First-principles data

NbNiB3 [Cmcm] / DFT-r2SCAN (remark: the magnetic order is undecided) / net spin moment: 0.04 Bohr magnetons per atom
orthorhombic NbCrB [Pnma, no. 62] / DFT-r2SCAN / net spin moment: 0.00 Bohr magnetons per atom
orthorhombic Ag$_{2}$GeO$_{3}$ [P2$_{1}$2$_{1}$2$_{1}$, no. 19] / r2SCAN+rVV10 / net spin moment: 0.00 Bohr magnetons per atom
tetragonal FeCo$_{8}$ [I4/mmm, no. 139] / DFT-r2SCAN / net spin moment: 1.94 Bohr magnetons per atom